(101)-oriented alpha-cristobalite SiO2 with 4.9 Q3 Si-OH surface sites per nm², band of the Si-O stretch of OH bonded to Si (mixed with the motion of the slab's own bonds; bend of OH bonded to Si; 7 modes per cell) at the reacting site before the step Hf-O-H* + ZrCl4 → Hf-O-ZrCl3* + HCl (earlier: HfCl4 binds at O-H and loses Cl as HCl, then H2O replaces the grafted group's Cl with OH, releasing HCl (three times)), supercell cross-section 1.6 nm² by r²SCAN+rVV10 (remark: such values missed their lab check in r2SCAN+rVV10) → harmonic frequency ω of the band's lowest-frequency mode 891 cm-1, harmonic wavenumber of the highest mode in the band 981 cm-1